evGW0@r2SCAN run on ScInB2O6 (space group R-3) finished: calculated smallest direct gap = 7.036 eV
HISS run on Sr2Se3 (space group P-1) finished: mean atomic volume = 29.9 Å^3/atom